Compound, Space group, Case, Theory, Remark, Result
bare RuAl(110), -, "Cl atom (bonded to Mo, and to Al and 2 Ru of the surface) of intact adsorbed MoO2Cl2, coverage 1.00 per nm²", PBEsol ΔSCF on r²SCAN+rVV10 geometries, "its lab check passed, but had no case like this; partly dissociated, with a bond stretched by over 18%; at best metastable, as a reacted form is lower", Fermi-referenced Cl 2p3/2 XPS binding energy calibrated to a single measured peak 199.27 eV
"aqueous conversion of [HfF2(H2O)6]²⁺ (dodecahedral, singlet) to [HfF2(H2O)5]²⁺ (capped trigonal prismatic, singlet)", -, balanced with H2O(l), LC-ωPBE-D3(BJ)/SMD//B3LYP-D4 with no outer waters, not checked against measurements, ΔG°(25 °C) -0.7 kJ/mol
gaseous PS2, -, name: phosphorus disulfide, CCSD(T)//ωB97X-D3(BJ), not checked against measurements, ionization energy without geometry relaxation 9.26 eV; AIE (cation rearranges) 8.49 eV; vertical electron affinity 2.59 eV; EA_adiab 3.09 eV; anion vertical electron detachment energy (VEDE) 3.32 eV
reaction Cu(acac)* + H* → Cu* + Hacac* on Cu(111), -, "Hacac: acetylacetone (enol), acac: acetylacetonate", harmonic transition-state theory on r²SCAN+rVV10//rev-vdW-DF2, "the same calculation in rev-vdW-DF2 missed its lab check on barriers; the saddle is only one stage's, and another may be higher; DFT didn't follow the whole path", "log10 of the forward rate constant in s⁻¹ at 200 °C, per site at unit coverages -0.9; log10 of the forward rate constant in s⁻¹ at 300 °C, per site at unit coverages 1.6; log10 of the forward rate constant in s⁻¹ at 400 °C, per site at unit coverages 3.4; log10(k_rev/s⁻¹) at 300 °C, per site at unit coverages 8.4"
"fully strained Si0.75Ge0.25(001)-(2×1) on the Si lattice, H-covered, in-plane strain −1.0%", -, "reaction H* + H* → H2(g) (recombinative desorption) at the two atoms of one dimer (Ge-H and Ge-H), 2.36 nm² simulation cell", RPBE//r²SCAN+rVV10, r2SCAN+rVV10 missed its lab check on barriers; one random arrangement of the alloy, forward activation energy 2.05 eV; reverse activation energy from the adsorbed products 1.06 eV
TS3 structure on the aqueous-phase pathway for Si–Ge scission of SiH2(GeH3)-GeH3 (a molecular model of SiGe) by the H2F3⁻ anion, -, "3 further explicit waters, etchant at 1 mol/L, associative path; at this point: 4 H transfers", ωB97M-V/SMD//B3LYP-D4, -, WBI(Si–Ge_leaving) 0.04; IAO partial charge of the central Si 0.90 e; IAO partial charge of the leaving germanium atom -0.12 e
amorphous SiO2 with 4.1 OH per nm², -, "trichloro(cyclopentadienyl)hafnium adsorbed on a full inhibitor layer of acetic acid (bound by AcOH + OH* → C2H3O2* + H2O; 3.4 per nm²), less one molecule per cell,, 1.45 nm² cell, gas at 10 Pa", transition-state theory on rev-vdW-DF2//r²SCAN+rVV10, not checked against measurements; one patch of a glass that a learned potential made; the slab has a lower form; with estimated vibrations, "lg θ_eq for molecular adsorption at 250 °C, with no reactions considered -6.6"
W on Ga's site with added H near the interface of amorphous HfO2 on amorphous InGaZnO4, -, 2.8 Å into the amorphous InGaZnO4 from interface 1, r2SCAN, one site in one model; includes a wider rearrangement of the stack; an unsure charge correction; not checked against measurements, "reaction energy of passivation with H2 as the atomic reservoir, E_F at midgap of amorphous InGaZnO4 (negative if exothermic) -2.26 eV"
"Si(100)-(2×1) slab fully H-capped at the dimers, one H per dimer atom", -, "etch step (*Si)2(*SiH)SiH + Br2(g) → (*Si)(*SiH)SiHBr + *SiBr (Br2 breaking the Si-Si back bond), in-plane supercell area: 1.18 nm2", rev-vdW-DF2//r²SCAN+rVV10, not checked against measurements, "reactant adsorption energy before reaction (negative means binding) -0.39 eV; E(product) − E(separated reactants) -1.05 eV; reaction energy from the separated reactants to the product, at the best site found -1.21 eV"
"Mo interstitial in hydrogenated amorphous silicon carbonitride (a-SiCN:H, 39 at.% H)", -, "q = +1, ensemble mean over amorphous models, lowest-energy site in each", r2SCAN, this method missed its lab check; the glass is a bond-switching model, nearest-neighbour distance from Mo 1.73 angstrom
ligand-exchange pathway from CuI + Al(CH3)3 to Cu(CH3) + Al(CH3)2I in the gas phase, -, -, collision-limit rate theory on r²SCAN-D4//ωB97X-D3(BJ), "not checked against measurements; no saddle was found, and the real rate may be far lower; the pair may be trapped as a complex", "log10 k_∞ at 100 °C (upper limit, k_∞ in cm³ molecule⁻¹ s⁻¹) -10.6; log10 k_∞ at 200 °C (upper limit, k_∞ in cm³ molecule⁻¹ s⁻¹) -10.3; log10 k_∞ at 300 °C (upper limit, k_∞ in cm³ molecule⁻¹ s⁻¹) -10.1; log10 k_∞ at 400 °C (upper limit, k_∞ in cm³ molecule⁻¹ s⁻¹) -10.0"
polar orthorhombic (Pca21) ZrO2 with Sn on 6.25% of the cation sites and uncompensated vacancies on 3.12% of the O sites, -, "stress-free, one quasi-random Zr30Sn2O62 cell", PBEsol, not checked against measurements, cell length a 5.277 angstrom; b-axis lattice constant 5.037 angstrom; unit-cell dimension along the c axis 5.091 angstrom
gas-phase reaction Si(OiPr)4 + H2S → Si(OiPr)3(SH) + iPrOH, -, -, r²SCAN-D4//PBE0-D3(BJ), not checked against measurements; the barrier from the reactants' complex may be much higher, one-step activation enthalpy at 298 K relative to the separated reactants 112.7 kJ/mol
the gas-phase dissociative ionization e⁻ + SnH2I2 → SnHI2 + H⁺ + 2 e⁻, -, -, CCSD(T)//ωB97X-D3(BJ), not checked against measurements, 0 K thermochemical limit for the reaction 16.53 eV
low-density amorphous InGaZnO4 (5.53 g/cm³), -, "O atom (bonded to 2 In and 1 Ga; 3.83 Å from the defect) at interstitial H (charge +1; as a hydroxyl; nearest metals Ga at 2.3 Å, Zn at 2.6 Å, Zn at 2.7 Å, Ga at 2.9 Å and In at 3.1 Å)", r2SCAN, such values missed their lab check; a learned potential made the glass, oxygen-17 quadrupolar coupling C_Q 4.92 MHz; electric field gradient asymmetry parameter 0.73
amorphous In-Zn oxide (In:Zn = 1:3), -, "In atom (with a share of the trapped electrons; neighbours O at 2.16, 2.20, 2.27, 2.36 and 2.44 Å; nearest metal Zn at 3.07 Å; 1.9 Å from the defect) at an O vacancy (charge 0; the missing O was bonded to 2 In and 1 Zn; nearest metals Zn at 1.6 Å, In at 1.9 Å, In at 2.3 Å, Zn at 2.7 Å and Zn at 3.1 Å)", HSE06 on r²SCAN geometries, "such values missed their lab check, which had only other elements; a learned potential made the glass; it may ionize in a larger cell", C_Q(¹¹⁵In) 224 MHz; electric field gradient asymmetry parameter 0.56
gas-phase protonolysis TS for NbF5 + HCl → NbClF4 + HF, -, on the singlet potential energy surface, ωB97X-D3(BJ), -, d(H–F) of the forming bond 1.20 angstrom; Mayer bond order (MBO) of the H–F bond being formed 0.39
TaCl2 + O⁻ channel of DEA to gaseous TaOCl2, -, -, B2GP-PLYP-D3(BJ)//ωB97X-D3(BJ), not checked against measurements; a ground state's spin is unsure, 0 K thermochemical limit for the reaction 6.89 eV
C, Fd-3m, "interstitial N, charge 0, spin 1/2, about C2v symmetry, nucleus: C with 4 C at 1.50 to 1.55 Å, 3.54 Å from the atom with the most spin, mean of 4 alike", HSE06, -, smallest-magnitude principal component of the carbon-13 HFC tensor 8.35 MHz; principal ¹³C hyperfine coupling constant of intermediate magnitude 8.48 MHz; largest-magnitude principal value of the ¹³C hyperfine tensor 12.0 MHz; core spin-polarisation contribution to the ¹³C Fermi contact term -0.73 MHz
NiSi2, Fm-3m, Ni on Si's site paired with one Si vacancy, r²SCAN + transition-state theory with r²SCAN vibrations, this method missed its lab check on diffusion in compounds, log10 of the defect diffusion coefficient in cm²/s at 300 °C -16.1
In1 P1, -, "missing In atom (VIn), charge -3, atom: In with 4 P at 2.52 to 2.60 Å, 4.0 Å from the defect", r2SCAN, -, In Bader charge q (ground state) 0.79 e; change in In Bader charge relative to the perfect crystal -0.03 e
Au, Fm-3m, "Ag_Au at the ISF on the (111) plane, referenced to the corresponding site in the bulk crystal", RPBE on rescaled r²SCAN geometries (VASP), not checked against measurements, segregation energy in a hexagonally stacked layer 1.2 Å from the fault centre 0.000 eV; segregation energy in a cubic-stacked layer 3.6 Å from the fault centre -0.001 eV
hydroxyl-terminated monoclinic HfO2(-111) with 2.3 terminal and 2.3 bridged OH per nm², -, "band of the bend of OH bonded to two Hf (the 4th highest in wavenumber of 4 such; one mode per cell) at the reacting site before the step (O)2HfCl2* + H2O → (O)2HfCl(OH)* + HCl (earlier: HfCl4 binds at O-H and loses Cl as HCl, then the grafted group loses Cl as HCl to another O-H), slab model with a cell area of 1.3 nm²", PBEsol, not checked against measurements, out-of-plane IR intensity per cell 22 km/mol
"amorphous Si3N4 with 4.3 NH2 and 4.3 NH per nm², carrying the product of Ru(dmbd)(CO)3 → Ru(dmbd)(CO)2* + CO", -, "reaction Ru(dmbd)(CO)2* + H2 → RuH(CO)2(dmbd·H)*, 10 Pa gas pressure, 1.16 nm² cell", transition-state theory on optB88-vdW//r²SCAN+rVV10, not checked against measurements; a higher saddle may lie on the way; its edge-sharing tetrahedra may be unusually reactive; one patch of a glass that a learned potential made; the slab has a lower form, log10(k/s⁻¹) from the adsorbed state at 250 °C 1.0
the gas-phase dissociation TaMeCl → TaMe + Cl, -, -, ωB97M-V//ωB97X-D3(BJ), not checked against measurements; a ground state's spin is unsure, 0 K bond dissociation energy 4.69 eV
S-for-Mo substitution at the CSL interface of tetragonal MoSi2(110) and WC-type TaN(0001) (Ta-terminated), -, "most open Mo site, solute density 1/0.71 nm⁻², coincidence cell 4:9, twist 0.1°, ε(TaN) = 2.8%, 2.5%", r2SCAN, "not checked against measurements; an idealized interface, with no sites tried inside the TaN; the solute relaxes over 1 Å off that site", E_seg vs. substitutional solute in bulk MoSi2 (E_seg < 0: segregation favored) -3.50 eV
C1 Si1, F-43m, "N substituting for C at the (110) antiphase boundary, after a lateral shift from the ideal structure, charge state +1", r2SCAN, -, shortest interatomic distance from N at the site adjacent to the fault plane (closest site) 1.652 angstrom; shortest interatomic distance to N at a site far from the fault 1.909 angstrom
h-BN, P63/mmc, Co on B's site, HSE06, -, "d_min(Co–N), q = -2 1.89 angstrom; cobalt displacement from the lattice site in the -2 charge state 1.28 angstrom"
a-InGaZnO (In:Ga:Zn = 2:1:1), -, "In atom (neighbours O at 1.97, 2.04, 2.07 and 2.23 Å; nearest metal In at 3.16 Å; 2.47 Å from the defect) at an O vacancy (charge +2; the missing O was bonded to 2 In and 1 Zn; nearest metals In at 2.5 Å, In at 2.5 Å, Zn at 2.6 Å, Ga at 2.7 Å and Ga at 3.4 Å)", HSE06 on r²SCAN geometries, "such values missed their lab check, which had only other elements; a learned potential made the glass", C_Q(¹¹⁵In) 492 MHz; electric field gradient asymmetry parameter 0.89
"initially bare TiN(100), then modified (N replaced by 3 F: 5.6 per nm²)", -, "recoil ejection of F from the surface, kick along the outward normal to the F atom, which has 1 F-Ti bond to the surface and lies 0.02 Å below the highest atom, 0.71 nm² cell at 0 K", PBEsol on r²SCAN geometries, not checked against measurements, "unrelaxed binding energy of F (cost of removal as a neutral atom, all atoms fixed) 6.49 eV"
the gas-phase dissociative ionization e⁻ + SiH2(NHtBu) → SiH2 + NHtBu⁺ (rearranged) + 2 e⁻, -, -, PBE0-D3(BJ)//ωB97X-D3(BJ), not checked against measurements, 0 K thermochemical limit for the reaction 8.28 eV
w-Al0.75Sc0.25N with 18.8% Zr and 6.25% compensating vacancies on the cation sublattice, -, "no applied stress, one SQS realization with cell contents Al24Sc12Zr9N48", PBEsol, the same calculation in r2SCAN+rVV10 missed its lab check, "ε∞ (E ⊥ c) 6.13; extraordinary component of the high-frequency dielectric tensor, E ∥ c 6.68"